{"formula": "(100)-oriented GaNiFeNb surface", "sg": "I-4m2, #119", "case": "5.8 Å slab", "xc": "r²SCAN+rVV10", "work function [eV]": 4.3}
{"formula": "(100)-oriented ordered Hg0.8Zn0.2Se0.4Te0.6 surface", "sg": "Imm2, #44", "case": "6.6 Å slab", "xc": "DFT-HSE06", "theoretical band gap [eV]": 1.3}
{"formula": "Ge3SSeTe", "sg": "P1, #1", "case": "neutral missing tellurium atom (site 2 of 2), supercell of 36 atoms", "xc": "DFT-HSE06", "theoretical widest gap near the Fermi level [eV]": 0.576, "theoretical gap between filled and empty levels [eV]": 0.576}
{"formula": "YSi2", "sg": "P6/mmm", "case": "Ru substituting for Si, 1 in 16", "xc": "DFT-r2SCAN", "density of states within about 0.4 eV of the Fermi level [states/eV per atom]": 0.395}
{"formula": "(100)-oriented double perovskite CuIrSr2O6 surface", "case": "8.0 Å slab", "xc": "DFT-PBEsol", "remark": "not the ground state", "density of states within about 0.2 eV of the Fermi level [states/eV per atom]": 0.509, "spin polarisation near the Fermi level [%]": 22.91, "largest spin moment on one atom [μB]": 0.871}
{"formula": "Al2Zn2MgBa", "sg": "P-3m1, #164", "xc": "DFT-r2SCAN", "lattice constant a [Å]": 4.461, "lattice constant c [Å]": 7.956}
{"formula": "(110)-oriented Zn4Ag surface", "sg": "I4/m, #87", "case": "4.3 Å slab", "xc": "DFT-PBEsol", "theoretical band gap [eV]": 0.0}
{"formula": "D011 Al3Ni", "case": "iron at the aluminum position (3-fold site), sublattice concentration 1/24", "xc": "DFT-HSE06", "substitution energy [eV]": 0.6}
{"formula": "Tl2PdBrCl5", "sg": "I4mm, #107", "xc": "mTASK", "hole mass (harmonic mean over directions) [m_e]": 1.492}
{"formula": "orthorhombic FeSi2", "case": "gold at the iron position (site 2 of 2), sublattice concentration 1/8", "xc": "TASK", "net spin moment of the cell [μB]": 3.001, "largest spin moment on one atom [μB]": 0.947}
{"formula": "IrFe4Cr", "sg": "F-43m, #216", "case": "platinum at the iridium position, sublattice concentration 1/4", "xc": "AM05", "remark": "doubtful", "density of states within about 0.4 eV of the Fermi level [states/eV per atom]": 0.933, "spin polarisation near the Fermi level [%]": -11.35, "net spin moment of the cell [μB]": 26.12, "largest spin moment on one atom [μB]": 2.778}
{"formula": "Sn6SiGe7", "sg": "R3m, #160", "xc": "DFT-r2SCAN", "energy of formation [eV per atom]": 0.1}
{"formula": "CuAuBa2", "sg": "Pmc21, #26", "xc": "HSE03", "density of states within about 0.4 eV of the Fermi level [states/eV per atom]": 0.587}
{"formula": "Zr8ZnO9", "sg": "R3", "case": "far pair", "xc": "r²SCAN+SOC", "density of states within about 0.4 eV of the Fermi level [states/eV per atom]": 0.364}
{"formula": "(110)-oriented AuPt2 surface", "sg": "I4/mmm, #139", "case": "4.0 Å slab", "xc": "DFT-r2SCAN", "density of states within about 0.2 eV of the Fermi level [states/eV per atom]": 1.641}
{"formula": "(11-20)-oriented SnTe2 surface", "sg": "P-3m1, #164", "case": "10.7 Å slab", "xc": "DFT-PBEsol", "density of states within about 0.2 eV of the Fermi level [states/eV per atom]": 0.631}
{"formula": "NbTiSi", "sg": "P31m, #157", "xc": "DFT-HSE06", "density of states within about 0.4 eV of the Fermi level [states/eV per atom]": 0.527}
{"formula": "(010)-oriented In4Pd2YLa surface", "sg": "Amm2, #38", "case": "4.6 Å slab", "xc": "DFT-HSE06", "remark": "doubtful: it includes the strain energy of another functional's geometry", "surface energy [J/m²]": 1.0}
{"formula": "(110)-oriented Rh5Hf4Sc surface", "sg": "P4/mmm, #123", "case": "4.6 Å slab", "xc": "DFT-PBEsol", "density of states within about 0.2 eV of the Fermi level [states/eV per atom]": 0.690}
{"formula": "Zn3Pd", "sg": "I4/mmm, #139", "case": "neutral missing zinc atom (site 1 of 2), supercell of 36 atoms", "xc": "optPBE-vdW", "density of states within about 0.4 eV of the Fermi level [states/eV per atom]": 0.263}
{"formula": "Ni14MoV", "sg": "Imm2, #44", "xc": "N12", "remark": "doubtful: it includes the strain energy of another functional's geometry", "energy of mixing from VNi7 and MoNi7 in the P-6m2 structure [meV/atom]": -1.580}
{"formula": "(001)-oriented Co2Mn surface", "sg": "Cmcm, #63", "case": "9.7 Å slab", "xc": "PET-OMat-S (machine-learned potential)", "surface energy [J/m²]": 2.4}
{"formula": "Bi4Ag3YBa2", "sg": "P-4m2, #115", "xc": "DFT-HSE06", "density of states within about 0.4 eV of the Fermi level [states/eV per atom]": 0.348}
{"formula": "Al3Cu2Ba", "sg": "Cmcm, #63", "case": "neutral missing barium atom, supercell of 24 atoms", "xc": "r²SCAN+SOC", "density of states within about 0.4 eV of the Fermi level [states/eV per atom]": 0.317}
{"formula": "In3AlSb4", "sg": "R3m", "case": "Si substituting for Sb (site 4 of 4), 1 in 16", "xc": "DFT (LDA)", "remark": "doubtful: it includes the strain energy of another functional's geometry", "substitution energy [eV]": 1.0}
{"formula": "BiSe2", "sg": "C2/m", "xc": "rev-vdW-DF2", "hole mass (harmonic mean over directions) [m_e]": 0.219}
{"formula": "Mg4ZnGa", "sg": "P4/mmm", "case": "(110) surface, 6.9 Å film", "xc": "r²SCAN+rVV10", "remark": "doubtful", "density of states within about 0.2 eV of the Fermi level [states/eV per atom]": 0.450}
{"formula": "WRhPt", "sg": "Imm2", "case": "(010) surface, 9.7 Å film", "xc": "HSE12s", "theoretical band gap [eV]": 0.0}
{"formula": "Pd6SrSb4", "sg": "P-6m2, #187", "case": "neutral missing palladium atom (11-fold site), supercell of 33 atoms", "xc": "DFT-r2SCAN", "density of states within about 0.4 eV of the Fermi level [states/eV per atom]": 0.449}
{"formula": "Ba2NCl", "sg": "R-3m", "case": "O substituting for Cl, 14.3% O", "xc": "r²SCAN+D3(BJ)-ATM", "net spin moment of the cell [μB]": 1, "largest spin moment on one atom [μB]": 0.186}
{"formula": "GaAu5Ba2", "case": "(100) film, roughly 10 angstroms thick, using the ordered phase's crystallographic axes, outermost gold atoms replaced by zinc", "xc": "DFT-HSE06", "remark": "doubtful: this k-mesh is coarse for a metal", "work function [eV]": 3.6}
{"formula": "cubic AlSb", "case": "hafnium at the aluminum position, sublattice concentration 1/27", "xc": "DFT-r2SCAN", "net spin moment of the cell [μB]": 1, "largest spin moment on one atom [μB]": 0.463}